Calculations on the (001) facet of ZnWO4 in P2/c (12.3 Å thick film) with HSE06@PBE yield a theoretical direct band gap of 4.830 eV.
With PBE, we obtain for LiPN2 in I-42d a formation energy per atom of -0.83 eV/atom.